{"compound": "single Zr atom on freestanding 1H-MoSe2 monolayer with two adjacent Se column vacancies (four Se atoms missing)", "method": "HSE06+rVV10 on r2SCAN+rVV10 geometries", "remark": "not checked against measurements; leaving the opening costs more; at its deepest site the atom has taken the place of one Mo, which it pushed off", "through-plane migration barrier across the sheet from the deepest site [eV]": 0.83}
{"compound": "one N atom on free-standing monolayer h-BN with a six-atom hole (one ring) whose 6 rim atoms each carry one H", "method": "RPBE-D3(0) on r2SCAN+rVV10 geometries", "remark": "r2SCAN+rVV10 missed the one such barrier measured; the atom probably desorbs more easily than it passes; assumes that the spin changes freely; changing places with one of the sheet's atoms may be far easier; a lower state that displaces an atom of the sheet isn't counted; partly strain, at r2SCAN+rVV10's lattice constant", "activation energy for passage through the sheet from the lowest-energy site [eV]": 1.47}
{"compound": "one Mo atom on free-standing monolayer 1T-PtS2 with two S vacancies, one in each face and as close as they can be", "method": "RPBE on r2SCAN+rVV10 geometries", "remark": "not checked against measurements; the empty opening is metastable; assumes that the spin changes freely; leaving the opening costs more; at its deepest site the atom has taken the place of one Pt, which it pushed off; a lower state that displaces an atom of the sheet isn't counted", "through-plane migration barrier across the sheet from the deepest site [eV]": 1.50}